Na2AgTl3S6 in C2/m, +1.5% biaxial strain in the (001) plane by hybrid DFT (HSE06) → lattice constant a 6.914 Å, lattice constant b 11.75 Å, lattice constant c 6.906 Å, density 5.997 g/cm³, mean distance to the nearest neighbour 2.697 Å, shortest distance from Na to its first shell of neighbours 2.844 Å
Sr3Cu2Fe2O5S2 in I4/mmm by DFT (r2SCAN) → net moment 0.67 μB per atom
PbSi2C2 in R3m by r2SCAN+rVV10 → density 6.306 g/cm³, mean distance to the nearest neighbour 1.970 Å, lattice constant a 3.208 Å, lattice constant c 50.94 Å, mean distance from the Pb site to its first shell of neighbours 2.259 Å
Ta7Pt6 in R-3m, -0.5% uniaxial strain along [11-20] by DFT (r2SCAN) → lattice constant c 27.73 Å, density 18.65 g/cm³, mean distance to the nearest neighbour 2.675 Å, shortest distance from Pt to its first shell of neighbours 2.562 Å, longest distance from Pt to its first shell of neighbours 3.174 Å, mean transverse strain 0.122 %